Computed values

[DFT (PBEsol)] CuIn2 [Fm-3m]: average DOS within approximately ±0.2 eV of the Fermi level = 0.333 states/eV per atom, ⟨vF⟩ = 12.83 10⁵ m/s, intraband plasma frequency ωp (isotropic average) = 8.506 eV, bulk resistivity × MFP, directional mean = 8.914 10⁻¹⁶ Ω m²
[rMS-RPBEl] ordered Cu₃In₀.₅Al₀.₅ [P-6m2, no. 187]: average DOS within approximately ±0.2 eV of the Fermi level = 0.320 states/eV per atom
[DFT (PBEsol)] Al-La-Sn compound AlLaSn [P6₃/mmc, no. 194] (remark: doubtful): average DOS within approximately ±0.2 eV of the Fermi level = 0.253 states/eV per atom
[DFT (PBEsol)] Ti₃N₂ (titanium nitride) [R-3m, no. 166], constrained to the Hf₃N₂ lattice: average DOS within approximately ±0.2 eV of the Fermi level = 0.621 states/eV per atom
[HISS+SOC] Y-Pd-Cu-Ga compound YPd₄CuGa₂ [P4/mmm, no. 123]: average DOS within approximately ±0.2 eV of the Fermi level = 0.384 states/eV per atom
[MS-B86bl] Ba-Ca-Cd compound BaCa₄Cd [P4/mmm, no. 123]: average DOS within approximately ±0.2 eV of the Fermi level = 1.073 states/eV per atom
[HISS+SOC] ordered Mg₀.₅Zn₀.₅Ag [P4/mmm, no. 123]: average DOS within approximately ±0.2 eV of the Fermi level = 0.214 states/eV per atom
[r2SCAN+SOC] Hf-Ti-Pd-Al compound HfTiPd₄Al₂ [P-6m2, no. 187]: average DOS within approximately ±0.2 eV of the Fermi level = 0.618 states/eV per atom